{"formula": "(010) monoclinic Hg2CdTe3 surface", "sg": "Cc", "case": "13.8-Å-thick slab", "xc": "HISS", "CBM depth below vacuum [eV]": 4.2}
{"formula": "(110) tetragonal Zn2OS surface", "sg": "I-42d", "case": "3.5-Å-thick slab", "xc": "HSE12", "CBM depth below vacuum [eV]": 3.0}
{"formula": "(100) tetragonal Hg2AgBSe4 surface", "sg": "I-4", "case": "8.6-Å-thick slab", "xc": "DFT (LDA)", "CBM depth below vacuum [eV]": 4.5}
{"formula": "(110) NaCl-type strontium sulfide surface", "case": "6.3-Å-thick slab", "xc": "TASK", "CBM depth below vacuum [eV]": 0.5}